Computed values

At the r2SCAN+rVV10 level, BiScS3(001) (space group Pnma, no. 62) shows a surface formation energy of 0.3 J m-2.